Calculations on polar orthorhombic Hf₀.₅Zr₀.₅O₂ (space group 29) with cation-site Sc at 6.25% and compensating O vacancies on 1.56% of the O sublattice (in-plane lattice fixed to the polar phase's (001) plane at +2% biaxial strain, most stable orientation of this phase, one Hf₁₅Zr₁₅Sc₂O₆₃ special quasirandom structure) with r2SCAN+rVV10 yield an effective coordination number of Sc of 6.0, a mean bond length of Sc of 2.145 Å, an effective coordination number of Hf of 6.6, a mean bond length of Hf of 2.137 Å, an effective coordination number of Zr of 6.5 and a mean bond length of Zr of 2.149 Å.
With r2SCAN+rVV10, we obtain for polar orthorhombic (Pca21) ZrO2 with Sc on 6.25% of the cation sites and compensating vacancies on 1.56% of the O sites (clamped to the polar phase's (111) plane at -1% biaxial strain, in its own lowest orientation, one quasi-random Zr30Sc2O63 cell) an effective coordination number of Sc of 6.3, a mean bond length of Sc of 2.132 Å, an effective coordination number of Zr of 6.7, a mean bond length of Zr of 2.137 Å, an effective coordination number of O of 3.4 and a mean bond length of O of 2.135 Å.